Calculated properties

| Formula | Symmetry | System | Method | V/N [Å³ per atom] |
|---|---|---|---|---|
| Y5N | #166 | -0.75% uniaxial strain along [1-100] | HSE | 26.8 |